r2SCAN+rVV10 with independent particles and HSE06's gap gives ScOCl (Pmmn) an ion-clamped dielectric constant within the independent-particle approximation (IPA) of 3.42, a V_d of 38.4, a polarization-dependent absorption edge shift of 0.31 eV, a photovoltaic efficiency limit for an absorber thickness of 500 nm of 0.0 % and an α(589 nm) of 0.00 per μm. r2SCAN+rVV10 with independent particles and HSE06's gap gives ilmenite TiSnO₃ an ion-clamped dielectric constant within the independent-particle approximation (IPA) of 5.44, a polarization-dependent absorption edge shift of 0.51 eV, a photovoltaic efficiency limit for an absorber thickness of 500 nm of 10.9 % and an α(589 nm) of 0.00 per μm. r2SCAN with independent particles and r2SCAN's gap gives Sr₂PdO₃ (No. 71) an ion-clamped dielectric constant within the independent-particle approximation (IPA) of 5.37 and a polarization-dependent absorption edge shift of 0.20 eV. r2SCAN with independent particles and r2SCAN's gap predicts that BaCaSi (P4/nmm) has an ion-clamped dielectric constant within the independent-particle approximation (IPA) of 16.39 and a polarization-dependent absorption edge shift of 0.93 eV.